freestanding (001)-oriented ZrO2 thin film 6 cation layers thick, cut from the ferroelectric orthorhombic Pca2_1 phase, polar axis along c, 1×2 supercell (53 Å²) with 2 OH⁻ adsorbed on the positive surface and 2 H⁺ on the negative surface, 1 Zn substituting for Zr and 1 oxygen vacancy, dopants in the outermost cation layer of the negative polar surface / r2SCAN on r2SCAN+rVV10 geometries (remark: not checked against measurements) / solution energy, taking up wurtzite ZnO and giving off monoclinic ZrO2 -0.028 eV per Zn